Computed values

compound, system, functional, remark, average Born effective charge of Ca along the a axis [e], average Ca Born charge Z* parallel to b [e], mean Ca Born charge Z* parallel to the c axis [e], average Born effective charge of Nd along the a axis [e], average Nd Born charge Z* parallel to b [e], mean Nd Born charge Z* parallel to the c axis [e]
"Nd-substituted CaTiO3 perovskite (2 Nd replacing Ca, 1 Ca vacancy, 8-f.u. cell)", "lowest-energy configuration found, zero stress, Pmm2, pseudocubic axes a ≤ b ≤ c", PBEsol on r2SCAN+rVV10 geometries, not checked against measurements, 2.50, 2.55, 2.54, 3.73, 3.85, 4.28